Simulation summary

With BLYP, we obtain for trigonal H6 Na2 Ni1 Pd1 (P$\bar{3}$m1) a density of states within about 0.2 eV of the Fermi level of 0.126 states/eV per atom. With HSE06, we obtain for K4Au2PBi (Amm2) (-2% uniaxial strain along [100]) a longest distance from K to its first shell of neighbours of 4.232 Å and a mean transverse strain of 0.541 %. With r²SCAN+D3(BJ), we obtain for In3GaSe4 (P3m1) a lattice constant a of 3.951 Å, a lattice constant c of 16.72 Å, a density of 5.363 g/cm³ and a mean distance to the nearest neighbour of 2.600 Å. Calculations on rhombohedral Mn1 Pb2 Te4 (R$\bar{3}$m) with LDA yield a computed band gap of 0.0 eV.